First-principles data

r2SCAN+rVV10 gives Cs1 Np1 S3 [#221] a μ<sub>0M</sub> of 0.16 T and a DOS spin polarization at E<sub>F</sub> of 100 %.